Simulation summary

RPBE//r2SCAN+rVV10 predicts that amorphous Si3N4 with NH2 and NH (rearranged, 2.6 NH2/nm² replaced by F) (lateral cell area of 1.16 nm²) (remark: one patch of a glass that a learned potential made) has a shift of the vacuum level from the unmodified surface, relative to the potential deep in the slab of 0.78 eV.
r2SCAN on r2SCAN+rVV10 geometries gives a Co atom (in C2CoNO3; bonded to N and 2 C, and to 3 Rh of the surface) of reacted Co(CO)3(NO) (split into C2CoNO3 (on Rh) and CO (on Rh)) on bare Rh(111) (coverage 1.01 per nm²) (remark: other products may be lower) a Bader atomic charge q(Co) in the electronic ground state of 0.59 e, a Bader charge on core-ionised Co, counting the hole's positive charge of 0.43 e and a Bader electrons gained by the adsorbate upon core-hole creation (overestimates the charge transfer) of 0.97.
PBE0-D3(BJ) gives gaseous [SbF3]2 a permanent dipole moment of 0.02 D, an energy of the highest occupied molecular orbital of -9.62 eV, a calculated HOMO/LUMO gap, ΔEH-L of 7.65 eV, a zero-point vibrational energy (ZPVE) of 33.2 kJ mol⁻¹, a standard entropy S° at 298 K of 460 J/(mol K) and an ω of the strongest IR band (harmonic) of 568 1/cm.
a collision-limit estimate on ωB97M-V//PBE0-D3(BJ) with Lindemann falloff predicts that the gas-phase reaction AlBrCl2 → AlBrCl + Cl (remark: not checked against measurements) has an upper bound on the rate constant as log10(k/s⁻¹), 300 °C, 100 Pa N2 of -30.0.
DFT (r2SCAN) predicts that O vacancy in the vicinity of the a-InGa3Zn2O8/a-HfO2 interface (5.5 Å into the amorphous HfO2 from interface 2, total charge 0, reaction: the O vacancy + H2 → 2 H on its cations) (remark: one path at one site in one model; the H2 is bound to the site; may include a change elsewhere in the stack; more than one step, with one saddle converged; a lower spin state wasn't relaxed; not checked against measurements) has an ETS − E(site⁰) − E(H2, gas) of 0.94 eV.
HSE06 on r2SCAN geometries gives an O atom (bonded to 3 In and 1 Ga; to 2 In and 1 Ga without the defect; 2.85 Å from the defect) at an O vacancy (charge 0; the missing O was bonded to 1 In, 1 Ga and 1 Zn; nearest metals In at 1.4 Å, Zn at 1.9 Å, Zn at 2.7 Å, Ga at 3.1 Å and In at 3.4 Å) in a-In–Ga–Zn–O with cation ratio In:Ga:Zn = 4:2:3 (remark: such values missed their lab check; a learned potential made the glass) an electric quadrupole coupling constant C_Q of the O-17 nucleus of -3.04 MHz.
transition-state theory with Eckart tunneling on r2SCAN-D4//ωB97X-D3(BJ) predicts that the gas-phase reaction CH3C(O)OH + SiH(NH2)3 → H2 + Si(NH2)3(OC(O)(CH3)) (second reactant: a molecular model of a hydride on nitride; surface modeled: silicon nitride) (remark: not checked against measurements) has a base-10 logarithm of the limiting high-pressure rate constant k∞ in cm³ molecule⁻¹ s⁻¹ at 100 °C of -23.8, a base-10 logarithm of the limiting high-pressure rate constant k∞ in cm³ molecule⁻¹ s⁻¹ at 200 °C of -22.1, a base-10 logarithm of the limiting high-pressure rate constant k∞ in cm³ molecule⁻¹ s⁻¹ at 300 °C of -21.0 and a base-10 logarithm of the limiting high-pressure rate constant k∞ in cm³ molecule⁻¹ s⁻¹ at 400 °C of -20.2.
harmonic transition-state theory on rev-vdW-DF2 predicts that the surface reaction BHN(C(CH3)(NCH(CH3)2))(CH(CH3)2)(ads) → BN(C(CH3)(NCH(CH3)2))(CH(CH3)2)(ads) + H(ads) on Co(0001) (remark: this method missed its lab check on barriers) has a log10 k_fwd (s⁻¹) at 200 °C of 9.6, a log10 k_fwd (s⁻¹) at 300 °C of 10.1, a log10 k_fwd (s⁻¹) at 400 °C of 10.5 and a log10 of the reverse rate constant in s⁻¹ at 300 °C, per site at unit coverages of 7.2.